triclinic Au₂Hg₂Y₂Zn (space group P1̄) (P1̄-type order, 25% pairs of dissimilar atoms) was studied in HSE06 (remark: doubtful: a label or description may not fit the structure that was computed), where its density of states within about 0.4 eV of the Fermi level equals 0.402 states/eV per atom.

rhombohedral AlO₆ScY₂ (space group R3̄) was studied in r²SCAN, where its formation energy equals -3.74 eV/atom.

Within PBEsol, orthorhombic Cd₄S₂SeTe (space group Amm2) (biaxially strained by +1.6% in the (100) plane) is found to have an energy relative to the unstrained cell of 3.349 meV/atom and a mean in-plane stress, positive in tension of 1.309 GPa.

tetragonal Co₄GaMn₃ (space group I4/mmm) was studied in v2-sregTM, where its density of states within about 0.4 eV of the Fermi level equals 0.692 states/eV per atom, its spin polarisation near the Fermi level equals 56.85 % and its largest spin moment on one atom equals 2.810 μB.